Calculated properties

Compound & Symmetry & Case & Theory & Remark & ρ0 [uOhm cm] & Specific residual resistivity of the defects ρ0/c [μΩ cm per % of sites] \\
\hline
tetragonal TiAl & P4/mmm, #123 & aluminum atoms randomly occupying titanium lattice sites, Ti-site fraction 24%, overall site fraction 11.8/100, no phonons, direction-averaged & PBEsol + Kubo-Greenwood & not checked against measurements & 111 & 9.4 \\